Calculated properties

Formula  Space group  Case  Theory  Remark  Result
amorphous SiO2 with 4.1 OH per nm²  -  band of the umbrella of CH3 bonded to O (2 modes per cell) at the reacting site after the step O-H* + O-Hf(OMe)3* → (O)2Hf(OMe)2* + MeOH (earlier: Hf(OMe)4 monomer binds at O-H and loses OMe as MeOH), 1.5 nm² cell  GGA-PBEsol  not checked against measurements; one small patch, and a learned potential made the glass; the product may have lower forms; rough, from few k-points  IIR per cell (in-plane, x + y) 7.8 km/mol
corundum (Al₂O₃)  -  Tc_Al, charge 0, spin 1, about C1 symmetry, nucleus: Al with 6 O at 1.85 to 1.99 Å, 3.53 Å from the atom with the most spin  r²SCAN on HSE06 geometries  -  ²⁷Al nuclear quadrupole coupling constant (NQCC) -3.68 MHz; net spin within the atom's Voronoi cell 0.004 electrons
beta-Ga2O3  C2/m  Ca on Ga's site next to interstitial H, in its lowest form at each charge  HSE  not checked against measurements  relaxation volume in charge state 0 13.3 Å³; strain derivative of the formation energy in charge state 0 under tensile biaxial strain in the (001) plane -256 meV/%; strain derivative of the defect formation energy under uniaxial tension along [100], charge state 0 -80 meV/%
cubic Rh  Fm3̄m, no. 225  (111) cleavage through a layer of interstitial C, 4.0 C per nm² or 1 per 4 primitive cells of the plane, neutral cell, cut between atomic planes 2.19 Å apart  PBEsol on rescaled r²SCAN geometries  not checked against measurements; may be of another magnetic state  relaxed ΔW_sep per C atom (bulk-to-surface E_seg, negative if embrittling) -0.63 eV; relaxed (W_sep − W_sep,pure)/W_sep,pure -8.4 %; relaxed W_sep (total for the two surfaces) 4.50 J/m²
N₂H₄* dissociation to 2 NH₂* on the Mo(321) surface covered with 1.2 C₆H₆ per nm²  -  1.67 nm² cell  r²SCAN+rVV10//rev-vdW-DF2  the same calculation in rev-vdW-DF2 missed its lab check on clean surfaces' barriers; no saddle was found on the path  maximum energy along the proposed reaction path, relative to the adsorbed reactant 0.09 eV; maximum energy along the proposed path relative to the separately adsorbed products 3.88 eV
hydroxylated m-HfO₂(1̄11) with 2.3 terminal and 2.3 bridging OH per nm²  -  reaction O-H* + TaF5 → O-TaF4* + HF (first ligand exchange), 1.31 nm² cell  rev-vdW-DF2//r²SCAN+rVV10  not checked against measurements  binding energy of the reactant to the surface (negative if bound) -3.10 eV; overall reaction energy ΔE (isolated reactants → isolated products) -1.36 eV; net energy change from isolated reactants to isolated products at the most favorable site examined -1.79 eV; energy of the adsorbed products relative to the separated reactants, prior to desorption -1.96 eV; E_des of the gas-phase product 0.60 eV
Ru(acac)3 adsorbed on Al-terminated RuAl(100) precovered with 14.9 Al per nm²  -  1.61 nm² cell, acac: acetylacetonate  rev-vdW-DF2  this method missed its lab check on clean surfaces; the layer is metastable; it binds differently on the clean surface  change in adsorbate binding energy from the clean surface (positive = weakened, negative = strengthened) -0.41 eV
isolated neutral La–Pb diatomic system  -  lowest electronic state found, spin-unrestricted  scalar-relativistic r²SCAN  -  total spin squared ⟨S²⟩ at an interatomic distance of 0.9 Å 8.76; total spin squared ⟨S²⟩ at an interatomic distance of 1 Å 1.29; total spin squared ⟨S²⟩ at an interatomic distance of 1.1 Å 0.75; total spin squared ⟨S²⟩ at an interatomic distance of 1.2 Å 0.75; total spin squared ⟨S²⟩ at an interatomic distance of 1.3 Å 0.76; total spin squared ⟨S²⟩ at an interatomic distance of 1.4 Å 0.76
metal-insulator-metal stack (amorphous HfO₂, Ti₃AlC(001) electrodes)  -  O atom (bonded to 4 Hf at 2.03 to 2.81 Å; 3.4 Å from the defect's centre; 4.5 Å into the amorphous HfO2 from the electrode's outer plane) at N on O's site (1.6 Å into the amorphous HfO2 from the electrode's outer plane) in a stack  LAK ΔSCF on r²SCAN geometries  atoms' shifts narrowly missed their lab check; one small model of the interface; the stack's own moments are left out  ΔBE (O 1s, same atom, with defect minus without) -0.13 eV
yttrium-doped c-SrTiO₃ (Pm-3m) (Y on 12.5% of Sr sites, 2.1×10²¹ Y atoms per cm³)  -  periodic array of neutral dopants, at the undoped r2SCAN lattice, no spin-orbit coupling  HSE06 on r²SCAN geometries  not checked against measurements; forms that distort the whole host were lower  electron Fermi energy (EF − Ec) from the unperturbed host band structure at the same carrier concentration 0.242 eV; rigid-band density of states at the Fermi level of the undoped host at the same electron concentration 1.5e+22 per eV per cm³
HfZrO₄  Pc, no. 7  (La_Zr + Ta_Hf) complex, polar orthorhombic phase, Hf and Zr in alternate (001) planes, charge -1, spin 1/2, about C1 symmetry, nucleus: La with 8 O at 2.25 to 2.93 Å, part of the defect, 3.74 Å from the atom with the most spin  r²SCAN on HSE06 geometries  -  net spin within the atom's Voronoi cell 0.001 electrons
adsorbate-free Cu (111) facet  -  C atom (bonded to 2 H, N and C; one of 2 alike) of intact adsorbed SiH3(NEt2), coverage 1.14 per nm²  PBEsol ΔSCF on r²SCAN+rVV10 geometries  its lab check passed, but had no case like this  C 1s binding energy (referenced to the Fermi level, calibrated to one measured line) 285.63 eV
wurtzite GaN  -  (As_N + As_N) complex, net spin 1 μB at charge +1 and 0 μB at charge 0  HSE  -  mass-weighted lattice relaxation ΔQ between the +1 and 0 charge states 2.83 amu^½ Å; largest atom displacement on changing charge state, +1/0 0.16 Å
4H-SiC  P6₃mc, no. 186  (Ti_Si + Cᵢ) complex, 4H polytype, charge -2, on the Si site with 4 C at 1.88 to 1.89 Å and the C site with 4 Si at 1.88 to 1.90 Å, atom: C with 1 C at 1.46 Å, 2 Si at 1.73 to 1.85 Å and 1 Ti at 1.96 Å, part of the defect  PBEsol ΔSCF on r²SCAN geometries  such values missed their lab check; less sure, as charge may have moved towards the hole  C 1s core-level binding energy shift relative to the average over C sites in the perfect crystal -2.19 eV
substitution step from [TeO(OH)₂(H₂O)] + C₃H₄O₄ to [Te(C₃H₃O₄)(OH)₃] + H₂O in water  -  ligand, in any protonation state: malonate  DLPNO-CCSD(T)/CBS//B3LYP-D4 plus ωB97M-V/SMD solvation with no outer waters  not checked against measurements, and ωB97M-V/SMD's mean absolute error on binding constants is 9.3 log units  logarithm of the equilibrium constant (log_10 K) at 25 °C 3.3
the reaction Ir(EtCp)(chd)* → Ir(cyclo[C(CHCH3)CHCHCHCH])(chd)* + H* on Ir(211) precovered with 7.7 NH per nm²  -  1.82 nm² cell, chd: 1,3-cyclohexadiene  optB88-vdW//rev-vdW-DF2  the same calculation in rev-vdW-DF2 missed its lab check on clean surfaces' barriers  Ea,app (from the gas-phase reactant) -0.77 eV
gaseous Mo(dmae)2  -  name: bis(2-dimethylaminoethoxo)molybdenum  G0W0@ωB97X-D3(BJ)//ωB97X-D3(BJ)  not checked against measurements; a ground state's spin is unsure  ionisation energy of occupied level 19, counted from the highest, degenerate levels grouped 13.5 eV; ionisation energy of occupied level 20, counted from the highest, degenerate levels grouped 14.3 eV; ionisation energy of occupied level 21, counted from the highest, degenerate levels grouped 14.4 eV; ionisation energy of occupied level 22, counted from the highest, degenerate levels grouped 14.9 eV; ionisation energy of occupied level 23, counted from the highest, degenerate levels grouped 15.9 eV; ionisation energy of occupied level 24, counted from the highest, degenerate levels grouped 16.6 eV
aqueous cleavage of the Si-N bond of Si(SiH3)(NH2)2-NHSiH3 (a cluster model of silicon-rich nitride) by HF with H3O⁺  -  3 further explicit waters, etchant at 1 mol/L, its parts already together, associative path  ωB97M-V/SMD//B3LYP-D4  this method missed its lab check; the change with temperature is unreliable; probably overstates the barrier, as another protonated group would leave first; ωB97M-V's Si-N barriers are far below those from measured etch rates  free energy of activation ΔG_act (80 °C, max. rise from reactants or any prior minimum, even off-path) 41.4 kJ/mol; common logarithm of the transition-state theory (TST) rate per bond per second with 1 molar pre-associated etchant at 80 °C 6.8
bare Si(100)-p(2×2) surface with asymmetric dimers  -  one impact of a neutral 25 eV Ar atom, incident at 30° from the normal, on a line that passes 0.69 Å from Si at the top and 1.27 Å from Si 1.4 Å below the top, slab at 0 K, depths below the host's highest atom, negative above it  r²SCAN molecular dynamics  one trajectory, not a mean  potential energy gain after 51.6 fs 8.26 eV; potential energy gain after 80.2 fs 10.66 eV; potential energy gain after 143.5 fs 16.96 eV; potential energy gain after 212.5 fs 15.10 eV; potential energy gain after 260.5 fs 13.80 eV; potential energy gain after 302.5 fs 12.25 eV
Ga on Ru's site in amorphous Ru80P20  -  mean over sites  PBEsol on r²SCAN geometries  the same calculation in r2SCAN missed its lab check; a learned potential made the glass; some hops end in hardly any well; sites were chosen for an easy hop of the host's atom  vacancy-hop activation energy relative to Ru self-diffusion (migration barrier difference minus binding energy) -0.88 eV
gas-phase TS for protolytic formation of Ti(PH₂)F₃ from TiF₄ and PH₃ with release of HF  -  singlet path  ωB97X-D3(BJ)  -  bond-breaking Ti···F distance 2.04 Å; Mayer bond order of the scissile titanium–fluorine bond 0.46; bond-breaking H···P distance 1.70 Å; Mayer bond order of the scissile hydrogen–phosphorus bond 0.42; d(Ti–P) of the forming bond 2.66 Å; Mayer bond order between the bond-forming Ti and P atoms 0.74
wurtzite AlN  P6₃mc, no. 186  (Ti_Al + Zr_Al) complex, charge 0, spin 1, about Cs symmetry, nucleus: Al with 4 N at 1.88 to 1.92 Å, 3.0 Å from the atom with the most spin  DD-PBE0 on HSE06 geometries  the ground state is unsure  ²⁷Al nuclear quadrupole coupling constant (NQCC) 4.12 MHz; net spin within the atom's Voronoi cell 0.010 electrons
HfO₂/SiO₂ on (001) Si₀.₇₅Ge₀.₂₅ coherently strained to silicon  -  added C atom (bonded to 3 H at 1.08 to 1.09 Å and 1 Si at 1.86 Å; 0.3 Å into the amorphous SiO2 from the Si0.75Ge0.25/SiO2 interface at the channel's upper face) at a Si dangling bond (backed by one Ge, one O and one Si) with added CH3 (charge 0; 0.2 Å into the amorphous SiO2 from the Si0.75Ge0.25/SiO2 interface at the channel's upper face) in a stack  HSE06 ΔSCF  atoms' shifts narrowly missed their lab check; one small model of the interface; the alloy is an ordered stand-in  C 1s line position on the binding-energy scale (Si₀.₇₅Ge₀.₂₅ VBM at zero, calibrated to one measured line) 283.29 eV
monoclinic ZrO2  P21/c  Ge on Zr's site next to Ge on Zr's site, charge 0  r²SCAN  such values missed their lab check  O 1s EB(defective) − EB(pristine) in the initial-state picture for an atom 2.9 Å from the defect centre -0.12 eV; O 1s EB(defective) − EB(pristine) in the initial-state picture for an atom 3.0 Å from the defect centre 0.23 eV; O 1s EB(defective) − EB(pristine) in the initial-state picture for an atom 3.4 Å from the defect centre -0.70 eV; O 1s EB(defective) − EB(pristine) in the initial-state picture for an atom 3.7 Å from the defect centre 0.08 eV; initial-state O 1s ΔBE referenced to the defect-free host (1 atom, distance to defect center 3.8 Å, algebraic minimum over 2 nonequivalent sites at that distance) 0.22 eV; initial-state chemical shift of the oxygen 1s binding energy, referenced to the perfect lattice, for the atom with the higher value of 2 distinct kinds lying 3.8 Å from the centre of the defect 0.40 eV